DFT results

amorphous In-Ga-Zn oxide (In:Ga:Zn = 1:1:2), Zn atom (neighbours O at 1.85, 1.92 and 2.02 Å; H at 1.65 Å; nearest metal Zn at 2.85 Å; 1.65 Å from the defect) at interstitial H (charge 0; as H on metal; nearest metals Zn at 1.6 Å, Zn at 2.1 Å, Zn at 2.8 Å, Zn at 3.2 Å and In at 3.3 Å) by LAK on r2SCAN geometries (remark: a learned potential made the glass; the structure isn't a minimum in HSE06; the isotropic part lacks core polarization; this form is never the stable one in HSE06) → isotropic value of the ⁶⁷Zn hyperfine A tensor -6.3 MHz, smallest-magnitude ⁶⁷Zn A-tensor principal component -5.3 MHz, intermediate-magnitude principal component of the zinc-67 hyperfine interaction 18.9 MHz, zinc-67 principal hyperfine parameter A of largest magnitude -32.7 MHz
amorphous Ga-Zn oxide (Ga:Zn = 1:5), Zn atom (neighbours O at 1.94, 1.96, 2.00 and 2.09 Å; nearest metal Ga at 2.86 Å; 4.67 Å from the defect) at an O vacancy holding one H (charge 0; as H on metal; the missing O was bonded to 1 Ga and 3 Zn; nearest metals Ga at 1.7 Å, Zn at 2.1 Å, Zn at 2.1 Å, Zn at 2.5 Å and Ga at 3.2 Å) by HSE06 on r2SCAN geometries (remark: not checked against measurements; a learned potential made the glass; the isotropic part lacks core polarization; this form is never the stable one in HSE06) → isotropic value of the ⁶⁷Zn hyperfine A tensor 4.4 MHz, smallest-magnitude ⁶⁷Zn A-tensor principal component 4.0 MHz, intermediate-magnitude principal component of the zinc-67 hyperfine interaction 4.1 MHz, zinc-67 principal hyperfine parameter A of largest magnitude 5.1 MHz